crystal	functional	shortest C-Ti distance (adsorbate C, surface Ti) [Å]	shortest N-Ti distance (adsorbate N, surface Ti) [Å]	carbon–hydrogen bond length in the adsorbate [Å]	C-C bond length of the adsorbed species [Å]	carbon–nitrogen bond length in the adsorbate [Å]
CH$_2$CN/TiN(100) with mixed N/Ti termination	rev-vdW-DF2	2.38	2.23	1.10	1.39	1.19